cadmium sulfide (P6<sub>3</sub>mc), in the unit cell of CdSe / LDA / electron effective mass 0.08 mₑ; vs observed: unstrained CdS (P63mc): electron mass 0.2 m_e (0 K)